Calculated properties

PBEsol gives a neutral vacant Al site (Va_{Al}) in AlCaCuZn (space group #160) (32-atom supercell) a DOS near EF (about ±0.4 eV) of 0.456 states/eV per atom.